First-principles data

MgAg2C2O6 (R-3, rhombohedral)
functional: PBEsol
remark: without LO-TO splitting
highest Γ-point phonon frequency: 1386 cm-1

CdGdAsO (P4/nmm, tetragonal), (001) in-plane biaxial strain of -2.4%, no out-of-plane cell relaxation
functional: r2SCAN
magnetic moment: 1.75 Bohr magnetons per atom

Cd2SnHg3Te6 (Cm), at 2 GPa
functional: PET-OMAD-S (machine-learned potential)
atomic volume: 26.5 A^3/atom

yttrium scandium gallium nitride (YSc4GaN6) (P2/m, monoclinic)
functional: SevenNet-l3i5 (machine-learned potential)
formation energy from the elements: -1.54 eV/atom

Pd-Ni compound Pd7Ni3 (C2/m, monoclinic)
functional: r2SCAN
unit-cell edge length a: 13.71 angstrom
lattice constant b: 3.861 angstrom
calculated density: 11.04 g/cm3
average nearest-neighbor distance ⟨dNN⟩: 2.614 angstrom
conventional unit-cell parameter β: 102.4 degrees

hafnium zirconium molybdenum oxide (HfZrMo4O16) (C2, monoclinic), P = 10 GPa
functional: r2SCAN
maximum first-shell Hf–neighbour separation r_max: 2.199 angstrom
volume strain εV: -8.169 %

Pd-Ag-Au-Zn compound Pd6AgAuZn4 (I4/mmm, tetragonal)
functional: r2SCAN
unit-cell edge length a: 4.154 angstrom
unit-cell edge length c: 20.36 angstrom
calculated density: 11.39 g/cm3
average nearest-neighbor distance ⟨dNN⟩: 2.629 angstrom

Ta-V-Rh-Ni compound Ta5VRhNi (P1, triclinic)
functional: HSE06
computed energy band gap: 0.00 eV